{"formula": "Ni₂Si", "sg": "Pnma", "case": "suspended (001)-oriented film, 1.05 nm in thickness,, 18-atomic-layer slab, Ni-terminated on both sides, unrelaxed spacing of 0.64 Å to the subsurface Si layer", "xc": "RPBE on rescaled r2SCAN geometries", "remark": "not checked against measurements", "excess energy over the bulk crystal (0 K) [eV/atom]": 0.230, "excess energy per nominal surface area (0 K) [J/m²]": 1.75}